ZrPdZn in P63/mmc
functional: r2SCAN
CIE L*: 81
CIELAB red-green coordinate a*: -1
CIELAB b*: 0.00
colour coordinate C* (CIELAB): 1